First-principles data

1. Y2TeSe2 in Immm, no. 71, temperature: 600, carriers: holes, doping: 19: r2SCAN AMSET p-type PF_best/PF_worst at 600 K and the optimal doping for the best axis 3.6, peak p-type ZT at 600 K with an assumed lattice thermal conductivity 0.32, DP constant for holes 1.9 eV, optical dielectric constant (AMSET input) 6.8
2. ilmenite-type sodium bismuthate, temperature: 600, carriers: holes, doping: 19: r2SCAN AMSET p-type PF_best/PF_worst at 600 K and the optimal doping for the best axis 2.5, peak p-type ZT at 600 K with an assumed lattice thermal conductivity 0.07, DP constant for holes 1.6 eV, optical dielectric constant (AMSET input) 4.0, εs (AMSET input) 9.6, effective polar-mode energy Epo 52 meV
3. Ba3Ir(CN)3 in P63/m, temperature: 600, carriers: holes, doping: 19: r2SCAN AMSET p-type PF_best/PF_worst at 600 K and the optimal doping for the best axis 11.8, peak p-type ZT at 600 K with an assumed lattice thermal conductivity 0.22, DP constant for holes 1.7 eV, optical dielectric constant (AMSET input) 5.6, εs (AMSET input) 13.4, effective polar-mode energy Epo 27 meV
4. TaRhSn in F-43m, no. 216, temperature: 600, carriers: holes, doping: 19: r2SCAN AMSET p-type PF_best/PF_worst at 600 K and the optimal doping for the best axis 1.0, peak p-type ZT at 600 K with an assumed lattice thermal conductivity 2.33, DP constant for holes 1.6 eV, optical dielectric constant (AMSET input) 18.3, εs (AMSET input) 26.7, effective polar-mode energy Epo 31 meV
5. Al2BiAs in I-42d: AMSET without the carriers' screening of phonons (r2SCAN's bands fitted to HSE06's, with spin-orbit coupling) AMSET p-type PF_best/PF_worst at 600 K and the optimal doping for the best axis 1.1, AMSET best-axis power factor S²σ at optimal hole doping at 600 K 30.7 μW/(cm K²), p-type conductivity at p = 10¹⁹ cm⁻³ and 600 K (AMSET) 97 S/cm, hole mobility at p = 10¹⁹ cm⁻³ and 600 K (AMSET) 61 cm² V⁻¹ s⁻¹
6. AsSe2 in P2_1, no. 4, temperature: 600, carriers: holes, doping: 19: r2SCAN AMSET p-type PF_best/PF_worst at 600 K and the optimal doping for the best axis 1.3, peak p-type ZT at 600 K with an assumed lattice thermal conductivity 0.45, DP constant for holes 1.3 eV, optical dielectric constant (AMSET input) 10.2